Computed values

Q: What does RPBE ΔSCF on r2SCAN+rVV10 geometries give for an N atom (bonded to 2 H and C, and to Cu of the surface; one of 2 alike) of intact adsorbed ethylenediamine on bare Cu(111) (coverage 1.14 per nm²) (remark: its lab check passed, but had no case like this)?
A: The Fermi-referenced N 1s XPS binding energy calibrated to a single measured peak is 399.94 eV.

Q: What does r2SCAN on r2SCAN+rVV10 geometries give for a t-HfO2 (100) slab in vacuum (P42/nmc, 8 cation layers) (orientation given for a 3.6 × 3.6 × 5.2 Å bulk cell, each surface carrying 3 adsorbed HCl per 37 Å²) (remark: not checked against measurements)?
A: The surface energy σ (mean of both faces, relative to the crystal and free HCl at 0 K) is -0.30 J m-2, the E − E_ref (ref.: bulk monoclinic P21/c with isolated HCl at 0 K) is 62.4 meV per cation and the parent-crystal ΔE vs. bulk monoclinic (P21/c) is 147.5 meV per cation.

Q: What does r2SCAN give for Mo2RuB2 in No. 58 (relaxed using the r2SCAN functional, c the shortest axis and b the longest)?
A: The average Fermi velocity is 3.21 ×10⁵ m/s.

Task: estimate the RPBE on rescaled r2SCAN geometries result for one H atom captured by the C monovacancy in HfC in No. 225 (C vacancy creation plus H insertion beside 6 Hf, chemical potentials set by H2 gas and pure carbon) (remark: not checked against measurements).
Answer: heat of solution without zero-point correction 0.50 eV and energy of dissolution (r2SCAN ZPVE included) 0.50 eV

Q: What does PBEsol give for anatase TiO2 with 1 Mg for Ti and 1 interstitial Mg in 8 formula units (lowest arrangement found, stress-free, space group P1, the ideal anatase cell's axes a ≤ b, single domain at 0 K and fixed strain) (remark: the same calculation in r2SCAN+rVV10 missed its lab check; the cell is polar, so this may be a frozen ferroelectric's response)?
A: The large-signal ε_r (E ∥ a, ±1 MV/cm) is 47.0, the P(1 MV/cm) − P(0) along a in the stiffer sense is 4.02 μC/cm2, the ESD at 1 MV/cm along a (stiffer bias polarity) is 2.00 J/cm³, the field-induced polarization along a at 1 MV/cm (softer sense) is 4.13 μC/cm2 and the ESD at 1 MV/cm along a (softer bias polarity) is 2.06 J/cm³.

Q: What does r2SCAN give for an O atom (bonded to 3 Ga at 1.83 to 2.05 Å) in Ga2O3 in the amorphous state (non-defective cell, melt-quench realization 3) (remark: such values missed their lab check; a learned potential made the glass; the sign means little, as η is near 1)?
A: The ¹⁷O C_Q is -2.54 MHz and the asymmetry parameter of the nuclear quadrupole interaction is 0.95.

Task: estimate the r2SCAN+rVV10 result for the band of the rock of GeH3 bonded to Si (2 modes per cell) at the reacting site after the step GeH4(g) → GeH3* + H* (at an adatom and the nearest rest atom (bare Si and bare Si)) on clean Si(111)-2×2 with adatoms (1.5 nm² cell) (remark: the product may have lower forms).
Answer: lowest harmonic frequency in the band 443 1/cm and upper end of the band's harmonic frequency range 452 1/cm

Task: estimate the HSE06-D3(BJ)//r2SCAN+rVV10 result for bis(tert-butylimido)bis(dimethylamido)molybdenum adsorbed on a full inhibitor layer of acetic acid (bound by AcOH + NH2* → C2H3O2* + NH3; 4.3 per nm²) on a-Si3N4 surface bearing 4.3 NH2 groups and 4.3 NH groups per nm² (1.16 nm² supercell) (remark: not checked against measurements; crowded by its periodic images; one patch of a glass that a learned potential made; the slab has a lower form).
Answer: molecular adsorption energy, E(surface + molecule) − E(surface) − E(molecule) -0.98 eV

Q: What does PBEsol on r2SCAN geometries give for P on W's site at the top of the slip by 1/2[11-1] on (112) in W in Im-3m (remark: not checked against measurements)?
A: The segregation energy at the site closest to the fault plane (negative = bound) is -1.651 eV.

Q: What does harmonic transition-state theory on r2SCAN+rVV10//rev-vdW-DF2 give for *MoOF2 → *MoOF + *F over Mo(321) (remark: the same calculation in rev-vdW-DF2 missed its lab check on barriers; no saddle was found on the path)?
A: The log10 of the rate constant of the forward reaction in s⁻¹ at 200 °C is 12.1, the log10 of the rate constant of the forward reaction in s⁻¹ at 300 °C is 12.4, the log10 of the rate constant of the forward reaction in s⁻¹ at 400 °C is 12.7 and the lg(k_rev/s⁻¹) at 300 °C, site-normalised, unit coverages is 5.0.

Task: estimate the PBEsol on HSE06 geometries result for an O vacancy (charge +2; 0.4 Å into the amorphous Al2O3 from the interface; nearest its centre are O at 1.3 Å, In at 2.1 Å and Al at 2.2 Å) in a stack of amorphous Al2O3 on an amorphous InGaZnO4 substrate (remark: atoms' shifts narrowly missed their lab check; one small model of the interface; includes a wider rearrangement of the stack; atoms move off their sites).
Answer: defect-induced initial-state O 1s core-level shift for one atom 2.6 Å from the defect center -0.66 eV, defect-induced initial-state O 1s core-level shift for one atom 2.9 Å from the defect center 0.62 eV, defect-induced initial-state Zn 2p core-level shift for one atom 3.0 Å from the defect center -0.20 eV, defect-induced O 1s XPS binding energy shift in the initial-state approximation for an atom located 3.0 Å from the center of the defect, ranked 3rd of the 3 types there in descending order of value -1.07 eV, defect-induced O 1s core-level binding energy shift (initial-state approximation, single atom at 3.0 Å from the defect centre, 2nd highest in value of 3 groups there) 0.00 eV and defect-induced O 1s core-level binding energy shift (initial-state approximation, single atom at 3.0 Å from the defect centre, highest-valued of 3 groups there) 0.18 eV

Q: What does transition-state theory with Eckart tunneling on PW6B95-D3(BJ)//ωB97X-D3(BJ) give for the formation of RhOCl(CO) and N2 from RhCl(CO) and N2O by gas-phase O-atom transfer (remark: the same calculation in ωB97M-V missed its lab check on rates)?
A: The log₁₀[k_∞(100 °C)/(cm³ molec⁻¹ s⁻¹)] is -25.1, the log₁₀[k_∞(200 °C)/(cm³ molec⁻¹ s⁻¹)] is -22.4, the log₁₀[k_∞(300 °C)/(cm³ molec⁻¹ s⁻¹)] is -20.6 and the log₁₀[k_∞(400 °C)/(cm³ molec⁻¹ s⁻¹)] is -19.4.